At the r2SCAN shifted to the HSE06 gap level, Sc3O4I in Cmcm shows an index of refraction along a at a wavelength of 589 nm of 2.24, a n (E ∥ b, λ = 589 nm) of 2.22 and a RI at 589 nm (along c) of 2.21. According to r2SCAN+rVV10 shifted to the HSE06 gap, ThCuTlTe3 in Cmcm, no. 63 has an index of refraction along a at a wavelength of 589 nm of 3.87, a n (E ∥ b, λ = 589 nm) of 3.57 and a RI at 589 nm (along c) of 3.80. According to r2SCAN+rVV10 shifted to the HSE06 gap, NbFr2SCl5 in I4mm, no. 107 has an ordinary refractive index at 589 nm of 1.96 and a RI at 589 nm (along c) of 2.19. According to r2SCAN+rVV10 shifted to the HSE06 gap, NaBBr3 in P21/c has a n (E ∥ b, λ = 589 nm) of 1.87, a refractive index at 589 nm in a direction 51° from the a axis of 1.87 and a refractive index (589 nm, 18° from c) of 1.93. According to r2SCAN shifted to the HSE06 gap, TiCu2Se3 in C2/m, no. 12 has a refractive index (589 nm, 18° from c) of 3.80, a n (E ∥ b, λ = 589 nm) of 3.84 and a refractive index at 589 nm in a direction 13° from the a axis of 4.23. At the r2SCAN shifted to the HSE06 gap level, Hf2Y2O5S2 in I4/mmm, no. 139 shows an ordinary refractive index at 589 nm of 2.25 and a RI at 589 nm (along c) of 2.24. At the r2SCAN+rVV10 shifted to the HSE06 gap level, C8H8ClCuN2 in P-1, no. 2 shows a refractive index at 589 nm in a direction 21° from the a axis of 1.58, a real part of the refractive index at 589 nm with the electric field 29° off the b axis of 1.88 and a refractive index (589 nm, 47° from c) of 1.99. According to r2SCAN+U shifted to the HSE06 gap, Cr2MnLiF8 in Cmm2, no. 35 has an index of refraction along a at a wavelength of 589 nm of 1.54, a n (E ∥ b, λ = 589 nm) of 1.52 and a RI at 589 nm (along c) of 1.69.